First-principles data

## clean Ir(111), O atom (in Cl3OW; bonded to W, and to Ir of the surface) of reacted WOCl4 (split into Cl3OW (on Ir) and Cl (on Ir)), surface coverage 0.98 nm⁻²
RPBE ΔSCF on r2SCAN+rVV10 geometries results
remark: its lab check passed, but had no case like this; other products may be lower
O 1s BE (vs. EF, one-point calibration to experiment): 530.33 eV

## bare cubic TaN(100), distorted, O atom (in C2H3O; bonded to C, and to Ta of the surface) of reacted acetic acid (split into C2H3O (on Ta) and OH (on Ta)), coverage 0.65 per nm²
PBEsol ΔSCF on r2SCAN+rVV10 geometries results
remark: its lab check passed, but had no case like this; the thin slab distorts; the surface is metastable, as it has a lower form; the slab is probably too thin, so it may be 0.4 eV off; other products may be lower
O 1s BE (vs. EF, one-point calibration to experiment): 531.62 eV